Calculations on monoclinic BaSr₃Zr₄O₁₂ (Pm, monoclinic) with PBE yield a mean bond length at the Sr site for 8-fold coordination of 2.761 Å and a mean bond length at the Ba site for 8-fold coordination of 2.855 Å.

With PBE, we obtain for Ba2SrCdFe2O6 (C2/m) a mean bond length at the Sr site for 8-fold coordination of 2.721 Å and a mean bond length at the Ba site for 8-fold coordination of 2.802 Å.